First-principles data

compound  space group  case  theory  remark  result
Mg2YBiO6  No. 146  -  r²SCAN  without LO-TO splitting  highest optical phonon frequency at Γ 622 cm^-1
ScZrTi2Sb2  I4mm  -  MACE-MPA-0 (machine-learned potential)  -  elastic modulus C44 45.58 GPa; ν_H 0.307; aggregate compressional wave velocity V_P 5.071 km/s; transverse wave speed c_T in a polycrystalline solid 2.677 km/s; Debye temperature Θ_D from the average sound velocity 324.4 K
ordered Ga0.2Al0.8P0.6As0.4  No. 160  -  GW (G0W0@r2SCAN)  -  calculated band gap 1.77 eV
Na2MgGeSe4  I-4  at 1 GPa  PET-OMAD-S (machine-learned potential)  doubtful: it relaxed to a cell whose proportions differ from the given one's by over 8%; without LO-TO splitting  highest optical phonon frequency at Γ 320 cm^-1